Calculated properties

Compound  Case  Method  Remark  ²H quadrupolar coupling constant (C_Q) [MHz]  EFG asymmetry parameter η
low-density amorphous structure of InGaZnO₄ at 5.24 grams per cubic centimetre  H atom (neighbours Ga at 1.53 Å (which has 3 O); nearest O at 2.56 and 2.62 Å) at interstitial H (charge -1; as H on metal; nearest metals Ga at 1.5 Å, Ga at 2.8 Å, Zn at 3.0 Å, Ga at 3.1 Å and Zn at 3.7 Å)  LAK on r2SCAN geometries  such values missed their lab check, which had only other elements; a learned potential made the glass; usually not the lowest form at this charge  0.081  0.02